r2SCAN with semicore states gives an O atom (bonded to 1 In and 2 Ga at 1.79 to 2.30 Å) in amorphous multicomponent oxide with In, Ga and Zn cations in a mole ratio of 1:3:2 (defect-free, quenched sample 7) (remark: such values missed their lab check; a learned potential made the glass) a ¹⁷O quadrupole coupling constant (C_Q) of 5.79 MHz.

r2SCAN predicts that an O atom (bonded to 1 In and 2 Ga; 2.44 Å from the defect) at interstitial H (charge +1; as a hydroxyl; nearest metals Zn at 2.4 Å, Ga at 2.4 Å, In at 2.4 Å, Ga at 2.8 Å and In at 2.8 Å) in amorphous multicomponent oxide with In, Ga and Zn cations in a mole ratio of 1:2:1 (remark: such values missed their lab check; a learned potential made the glass) has a ¹⁷O quadrupole coupling constant (C_Q) of 6.18 MHz and an electric field gradient asymmetry parameter of 0.35.

LAK on r2SCAN geometries gives an O atom (bonded to 2 In, 1 Ga and 1 Zn; 2.96 Å from the defect) at an O vacancy (charge +2; the missing O was bonded to 1 In, 1 Ga and 2 Zn; nearest metals Zn at 2.1 Å, Zn at 2.2 Å, Ga at 2.2 Å, In at 2.3 Å and Ga at 2.9 Å) in amorphous InGaZnO4 (cooled at 3 K/ps) (remark: such values missed their lab check; a learned potential made the glass) a ¹⁷O quadrupole coupling constant (C_Q) of -2.02 MHz.

HSE06 on r2SCAN geometries gives an O atom (bonded to 4 In; 3.24 Å from the defect) at an O vacancy (charge +2; the missing O was bonded to 2 In, 1 Ga and 1 Zn; nearest metals In at 2.1 Å, In at 2.3 Å, Ga at 2.4 Å, Zn at 2.9 Å and Ga at 3.3 Å) in amorphous multicomponent oxide with In, Ga and Zn cations in a mole ratio of 3:1:2 (remark: such values missed their lab check; a learned potential made the glass; includes a lasting rearrangement of the glass) a ¹⁷O quadrupole coupling constant (C_Q) of 1.73 MHz.

r2SCAN predicts that an O atom (bonded to 2 In, 1 Ga and 1 Zn at 1.86 to 2.33 Å) in amorphous multicomponent oxide with In, Ga and Zn cations in a mole ratio of 2:2:1 (defect-free, quenched sample 2) (remark: such values missed their lab check; a learned potential made the glass) has a ¹⁷O quadrupole coupling constant (C_Q) of -2.71 MHz and an electric field gradient asymmetry parameter of 0.87.

HSE06 on r2SCAN geometries predicts that an O atom (bonded to 4 Zn; 3.68 Å from the defect) at interstitial H (charge -1; as a hydroxyl; nearest metals Zn at 2.4 Å, Zn at 2.5 Å, Zn at 2.6 Å, Zn at 2.6 Å and Zn at 2.7 Å) in non-crystalline In-Zn oxide of metal composition In:Zn = 1:3 (remark: such values missed their lab check; a learned potential made the glass; it may ionize in a larger cell; metals trap two of the electrons, and in HSE06 such forms are almost never as stable as charge +1) has a ¹⁷O quadrupole coupling constant (C_Q) of 3.56 MHz.

r2SCAN gives an O atom (bonded to 4 In; 3.76 Å from the defect) at an O vacancy holding one H (charge +1; as H on metal; the missing O was bonded to 1 In and 2 Zn; nearest metals In at 1.8 Å, Zn at 2.1 Å, Zn at 2.7 Å, In at 3.6 Å and In at 3.6 Å) in non-crystalline In-Zn oxide of metal composition In:Zn = 5:1 (remark: such values missed their lab check; a learned potential made the glass) a ¹⁷O quadrupole coupling constant (C_Q) of -2.08 MHz and an electric field gradient asymmetry parameter of 0.29.

r2SCAN predicts that an O atom (bonded to 1 In and 2 Ga at 1.82 to 2.12 Å) in non-crystalline In-Ga oxide of metal composition In:Ga = 1:2 (defect-free, quenched sample 1) (remark: such values missed their lab check; a learned potential made the glass) has a ¹⁷O quadrupole coupling constant (C_Q) of 5.10 MHz and an electric field gradient asymmetry parameter of 0.20.

LAK on r2SCAN geometries gives an O atom (bonded to 1 In, 1 Ga and 2 Zn; 2.74 Å from the defect) at an O vacancy holding one H (charge +1; as H on metal; the missing O was bonded to 2 In and 2 Zn; nearest metals Zn at 1.9 Å, In at 2.0 Å, In at 2.2 Å, Zn at 2.4 Å and Zn at 3.0 Å) in amorphous multicomponent oxide with In, Ga and Zn cations in a mole ratio of 5:1:6 (remark: such values missed their lab check; a learned potential made the glass; the sign means little, as η is near 1) a ¹⁷O quadrupole coupling constant (C_Q) of -2.28 MHz.

LAK on r2SCAN geometries predicts that an O atom (bonded to 3 In and 1 Ga; 2.85 Å from the defect) at an O vacancy holding two H (charge +2; as one H on metal and a hydroxyl; the missing O was bonded to 1 In and 2 Ga; nearest metals Ga at 1.6 Å, In at 2.1 Å, Ga at 2.7 Å, Ga at 3.0 Å and In at 3.2 Å) in non-crystalline In-Ga oxide of metal composition In:Ga = 1:1 (remark: such values missed their lab check; a learned potential made the glass; the sign means little, as η is near 1) has a ¹⁷O quadrupole coupling constant (C_Q) of 2.45 MHz.

r2SCAN predicts that an O atom (bonded to 2 In and 1 Zn; 3.00 Å from the defect) at an O vacancy (charge +2; the missing O was bonded to 1 In, 1 Ga and 1 Zn; nearest metals Zn at 2.3 Å, Ga at 2.7 Å, In at 3.0 Å, In at 3.1 Å and Ga at 3.4 Å) in amorphous multicomponent oxide with In, Ga and Zn cations in a mole ratio of 2:1:2 (remark: such values missed their lab check; a learned potential made the glass) has a ¹⁷O quadrupole coupling constant (C_Q) of 5.61 MHz and an electric field gradient asymmetry parameter of 0.83.

LAK on r2SCAN geometries predicts that an O atom (bonded to 2 In, 1 Ga and 1 Zn at 1.93 to 2.42 Å) in amorphous multicomponent oxide with In, Ga and Zn cations in a mole ratio of 2:1:1 (defect-free, quenched sample 4) (remark: such values missed their lab check; a learned potential made the glass) has a ¹⁷O quadrupole coupling constant (C_Q) of -1.81 MHz.

HSE06 on r2SCAN geometries gives an O atom (bonded to 2 In and 2 Zn at 1.90 to 2.35 Å) in amorphous multicomponent oxide with In, Ga and Zn cations in a mole ratio of 4:2:3 (defect-free, quenched sample 5) (remark: such values missed their lab check; a learned potential made the glass) a ¹⁷O quadrupole coupling constant (C_Q) of 1.19 MHz.

LAK on r2SCAN geometries gives an O atom (bonded to 4 In; 3.74 Å from the defect) at an O vacancy holding two H (charge 0; as two H on metals; the missing O was bonded to 3 In; nearest metals In at 1.9 Å, In at 2.1 Å, In at 2.1 Å, In at 3.7 Å and In at 3.7 Å) in amorphous In-Ga oxide (In:Ga = 3:1) (remark: such values missed their lab check; a learned potential made the glass) a ¹⁷O quadrupole coupling constant (C_Q) of -1.72 MHz.

LAK on r2SCAN geometries predicts that an O atom (bonded to 1 In and 3 Zn; 3.16 Å from the defect) at interstitial H (charge +1; as a hydroxyl; nearest metals Zn at 2.5 Å, Zn at 2.5 Å, Zn at 2.5 Å, Zn at 2.6 Å and Zn at 2.7 Å) in non-crystalline In-Zn oxide of metal composition In:Zn = 1:5 (remark: such values missed their lab check; a learned potential made the glass) has a ¹⁷O quadrupole coupling constant (C_Q) of -1.87 MHz.

LAK on r2SCAN geometries gives an O atom (bonded to 3 In; 3.63 Å from the defect) at an O vacancy holding one H (charge +1; as H on metal; the missing O was bonded to 4 In; nearest metals In at 2.1 Å, In at 2.1 Å, In at 2.4 Å, In at 2.5 Å and In at 3.6 Å) in non-crystalline In-Zn oxide of metal composition In:Zn = 1:1 (remark: such values missed their lab check; a learned potential made the glass) a ¹⁷O quadrupole coupling constant (C_Q) of 4.91 MHz.

r2SCAN predicts that an O atom (bonded to 4 In at 2.08 to 2.41 Å) in a-In₂O₃ (defect-free, quenched sample 4) (remark: such values missed their lab check; a learned potential made the glass) has a ¹⁷O quadrupole coupling constant (C_Q) of -3.01 MHz and an electric field gradient asymmetry parameter of 0.34.

LAK on r2SCAN geometries gives an O atom (bonded to 2 In and 1 Ga; 3.46 Å from the defect) at interstitial H (charge -1; as a hydroxyl; nearest metals Ga at 2.5 Å, Zn at 2.7 Å, In at 2.7 Å, Zn at 3.1 Å and In at 3.2 Å) in amorphous multicomponent oxide with In, Ga and Zn cations in a mole ratio of 4:1:1 (remark: such values missed their lab check; a learned potential made the glass; it may ionize in a larger cell; metals trap two of the electrons, and in HSE06 such forms are almost never as stable as charge +1) a ¹⁷O quadrupole coupling constant (C_Q) of -3.45 MHz.

LAK on r2SCAN geometries gives an O atom (bonded to 1 Ga and 3 Zn at 1.84 to 2.22 Å) in amorphous multicomponent oxide with In, Ga and Zn cations in a mole ratio of 1:1:4 (defect-free, quenched sample 2) (remark: such values missed their lab check; a learned potential made the glass) a ¹⁷O quadrupole coupling constant (C_Q) of -3.27 MHz.

HSE06 on r2SCAN geometries gives an O atom (bonded to 3 In at 2.02 to 2.10 Å) in amorphous multicomponent oxide with In, Ga and Zn cations in a mole ratio of 5:1:3 (defect-free, quenched sample 2) (remark: such values missed their lab check; a learned potential made the glass) a ¹⁷O quadrupole coupling constant (C_Q) of 5.40 MHz.

LAK on r2SCAN geometries predicts that an O atom (bonded to 2 In and 2 Zn; 3.13 Å from the defect) at an O vacancy (charge +2; the missing O was bonded to 4 Zn; nearest metals Zn at 2.2 Å, Zn at 2.3 Å, Zn at 2.5 Å, Zn at 2.6 Å and Zn at 2.7 Å) in amorphous multicomponent oxide with In, Ga and Zn cations in a mole ratio of 1:3:6 (remark: such values missed their lab check; a learned potential made the glass) has a ¹⁷O quadrupole coupling constant (C_Q) of -2.21 MHz.

r2SCAN predicts that an O atom (bonded to 1 In, 1 Ga and 1 Zn; 3.32 Å from the defect) at interstitial H (charge +1; as a hydroxyl; nearest metals Zn at 2.5 Å, Zn at 2.6 Å, In at 2.8 Å, Zn at 2.8 Å and Zn at 2.9 Å) in amorphous multicomponent oxide with In, Ga and Zn cations in a mole ratio of 1:1:2 (remark: such values missed their lab check; a learned potential made the glass) has a ¹⁷O quadrupole coupling constant (C_Q) of 4.37 MHz and an electric field gradient asymmetry parameter of 0.73.